Computed values

Compound & Symmetry & System & Theory & Remark & Result \\
\hline
rhombohedral Mg$_{2}$HgZn$_{2}$Te$_{5}$ & R3m, rhombohedral & applied [0001]–[11-20] shear of +6.75% & optB88-vdW & - & calculated minimum direct band gap 0.501 eV \\
monoclinic Ca$_{6}$S$_{5}$Se & C2/m, monoclinic & -3% strain along the [100] axis, no transverse cell relaxation & evGW0@r2SCAN & - & calculated E$_{g}$ 4.22 eV \\
Au2B & P63/mmc & - & HSE06 & - & E$_{form}$ 0.58 eV atom⁻¹ \\
rock-salt TiN & Fm-3m & -2% biaxial strain in the (111) plane & GFN1-xTB (tight binding) & - & frequency of the lowest Γ-point optical mode (negative values denote imaginary frequencies) 304.3 1/cm \\
orthorhombic MgZn$_{2}$O$_{3}$ & Immm, orthorhombic & - & PBEsol & without LO-TO splitting & maximum zone-center phonon frequency (no LO-TO splitting) 464 1/cm \\
tetragonal Mg$_{3}$Pt$_{2}$Au & P4/mmm, tetragonal & (110) biaxial strain, ε = -0.75% & r2SCAN & - & lattice parameter along the a axis 3.025 Å; c lattice constant 10.48 Å; ρ$_{calc}$ 11.43 g cm⁻³; avg. NN distance r$_{NN}$ 2.726 Å; shortest bond length from Pt to its first coordination sphere 2.701 Å; d$_{max}$ from Pt to its first coordination shell 3.025 Å \\
tetragonal Y$_{4}$Ti$_{4}$Ga$_{3}$Ge & I4mm, tetragonal & in the unit cell of Y$_{4}$Ti$_{4}$Si$_{3}$Ge & PET-OMat-S (machine-learned potential) & without LO-TO splitting & maximum zone-center phonon frequency (no LO-TO splitting) 256 1/cm \\
cubic Au$_{4}$In$_{7}$Cu & P-43m, cubic & - & PBEsol & - & mean density of states in a window of roughly ±0.4 eV centred on E$_{F}$ 0.379 states/eV per atom \\
monoclinic InSn & C2/m, monoclinic & - & SevenNet-l3i5 (machine-learned potential) & - & atomic volume 27.6 Å3/atom \\
trigonal Mg$_{3}$LaAl$_{8}$ & P3m1, trigonal & - & r2SCAN+SOC & - & atomic volume 19.5 Å3/atom \\
tetragonal VMnGa & I4mm, tetragonal & - & PBEsol & - & mean density of states in a window of roughly ±0.2 eV centred on E$_{F}$ 1.047 states/eV per atom; ⟨v$_{F}$⟩ 2.094 10⁵ m/s; Voigt–Reuss–Hill shear modulus 93.79 GPa; Young's modulus (Voigt–Reuss–Hill average) 243.4 GPa; C11 318.0 GPa; C12 154.3 GPa \\
rhombohedral MgHg$_{3}$S$_{2}$Te$_{2}$ & R3m, rhombohedral & - & PET-OMAD-S (machine-learned potential) & - & incompressibility 46 GPa \\
rhombohedral Li$_{3}$VS$_{3}$Se & R3m, rhombohedral & - & HSE06 & - & ρ$_{calc}$ 1.896 g cm⁻³; avg. NN distance r$_{NN}$ 2.267 Å; lattice parameter along the a axis 8.604 Å; c lattice constant 10.12 Å; ⟨d⟩ from the Li site to its 4 NNs 2.491 Å \\
rhombohedral Na$_{2}$AgScCl$_{6}$ & R-3, rhombohedral & - & LDA & - & calculated E$_{g}$ 2.68 eV \\
GdTaO4 & P2/c & -2% biaxial strain in the (001) plane & rev-vdW-DF2+U & - & maximum spin magnetic moment on a single atom 6.841 μB \\
rhombohedral NaBiHf$_{2}$O$_{6}$ & R3, rhombohedral & uniaxial strain ε = +2% along [11-20] & r2SCAN+D3(BJ)-ATM & - & one-third of the trace of the high-frequency dielectric tensor 4.605; n$_{∞}$ (orientational average) 2.146 \\